First-principles data

Formula  System  Theory  Remark  Pristine-wall migration barrier for the same area of wall [eV]
Mg in place of Hf at the 180° domain wall on (100) in polar orthorhombic (Pca21) Hf0.5Zr0.5O2  with the tetragonal pattern reversed and the polar layers in register, cations ordered in planes that alternate along c, charge -2, defect at (0, 0, 0) of the non-polar parent's cell, one defect per 51 Å² of wall, wall moving with oxygen crossing the cation plane  LDA on r2SCAN+rVV10 geometries  not checked against measurements  0.138
Cr dopant on the Hf site at the 180° (010) domain wall in orthorhombic Pca2_1 Hf0.5Zr0.5O2  wall propagation by O passage through the cation plane, tetragonal mode flipped with zero polar-layer shift (local Pbca stacking), (001)-layered cations, defect charge -1, located at (0, 0, 0) of the nonpolar prototype cell, areal defect density 1/(53 Å²)  PBEsol on r2SCAN+rVV10 geometries  not checked against measurements  0.729
Zn in place of Al at the 180° domain wall on (10-10) in wurtzite AlN  the zigzag inversion boundary IDB*, charge -1, one defect per 185 Å² of wall, wall moving held flat  HSE06 on r2SCAN+rVV10 geometries  not checked against measurements  5.947